DFT results

Within HSE06, Nb5Ru in P4/mmm (-0.8% uniaxial strain along [100]) is found to have a lowest optical phonon frequency at Γ (imaginary shown as negative) of 83.87 cm-1.
Within PBEsol, CaRh2GaGe in No. 107 (remark: without LO-TO splitting) is found to have a maximum zone-center phonon frequency (no LO-TO splitting) of 272 cm-1.
Zr2BC in No. 38 was studied in RPA@r2SCAN, where its enthalpy of formation equals -0.54 eV/atom.
Within r2SCAN+D4, Al5P2As3 in No. 119 is found to have a calculated smallest direct gap of 1.881 eV.
KNaZn2P2 in No. 99 was studied in PBEsol, where its B0 equals 33 GPa.
Within r2SCAN, TaV4Mo3 in No. 123 is found to have a DOS within ~0.2 eV of EF of 1.053 states/eV per atom.
Within LDA, Zr3S2Se4 in P-3m1 (-2% biaxial strain in the (0001) plane) is found to have a calculated band gap of 0.00 eV.
Within HSE06, WTiSiGe3 in No. 5 is found to have an atomic volume of 15.0 Å³/atom.
ZrIrCoAl in No. 216 (under biaxial strain of -1.2% in the (001) plane) was studied in vdW-DF-cx, where its DOS within ~0.2 eV of EF equals 0.441 states/eV per atom, its average electron speed at the Fermi level equals 3.356 10⁵ m/s, its spin polarization near the Fermi level equals 36.68 %, its largest single-site spin moment (m_max) equals 0.911 μB, its strain energy Es equals 3.475 meV atom⁻¹ and its ⟨σ∥⟩ (tension positive) equals -2.759 GPa.
Within r2SCAN, MgBiAsO4 in Cm is found to have an enthalpy of formation of -1.65 eV/atom.
Within r2SCAN, Ti2Pt2GeSi in No. 160 is found to have a calculated band gap of 1.10 eV.
Cd2Zn3S4Te in No. 160 was studied in PBEsol, where its atomic volume equals 22.9 Å³/atom.